Within ωB97M-V//r2SCAN+rVV10, the reaction O-H* + HfCl4 → O-HfCl3* + HCl at a full inhibitor layer of CF3COOH (bound by CF3COOH + OH* → C2O2F3* + H2O; 3.4 per nm²) on a-SiO2 with a surface OH coverage of 4.1 per nm² (1.45 nm² cell) (remark: not checked against measurements; one patch of a glass that a learned potential made; the slab has a lower form) is found to have a saddle-point energy relative to the isolated reactants of 0.48 eV, an activation energy from the adsorbed state of 1.27 eV, an inhibitor-induced shift in transition-state energy (inhibited minus uninhibited surface, each at its best site) of 1.20 eV, an E(adsorbed products) − E(separated reactants) of 0.39 eV and an E(separated products) − E(separated reactants) of 0.41 eV.

An O atom (bonded to 2 In, 1 Ga and 1 Zn at 1.91 to 2.39 Å) in a-InGaZnO4 at a low density of 4.75 g/cm³ (defect-free, quenched sample 5) was studied in LAK on r2SCAN geometries (remark: such values missed their lab check; a learned potential made the glass), where its ¹⁷O quadrupole coupling constant (C_Q) equals -2.77 MHz.

ring opening of adsorbed cyclo[CCCH2CH2CCCH2CH] to CCH2CH2CCCH2CHC* on Ru(0001) was studied in RPBE//rev-vdW-DF2 (remark: not checked against measurements), where its ΔE of reaction with adsorbates at infinite separation equals -1.09 eV.

Within r2SCAN ΔSCF on r2SCAN+rVV10 geometries, a surface Hf atom (bonded to 4 O and 2 F, and to F of the adsorbate; 0.9 Å below the adsorbate-free surface's top heavy atom) beside reacted HF (split into F (on Hf) and H (on O)) on fluorinated monoclinic HfO2(001), with 7.6 bridging F per nm² (coverage 0.95 per nm²) (remark: its lab check passed, but had no case like this; one of several forms of this termination; the surface is metastable, as it has a lower form; its calibration, in a metal, may not carry over; other products may be lower; less sure for a transition metal in a compound) is found to have a Hf 4f7/2 binding energy (referenced to the vacuum level of the adsorbate-free surface, calibrated to one measured line) of 23.06 eV.

Mo at an interstitial site (Mo_i) in diamond cubic Si (net spin 1 μB at charge +1 and 0 μB at charge 0) was studied in HISS (remark: this method missed its lab check), where its (+1/0) charge transition level above the VBM equals 0.52 eV and its (+1/0) charge transition level below the CBM equals 0.90 eV. Experimentally, Si (Fd-3m) has a defect level above the valence band of 0.28 eV (for Mo, donor, interstitial) and a defect level above the valence band of 0.28 eV (for Mo, donor, interstitial, activation energy).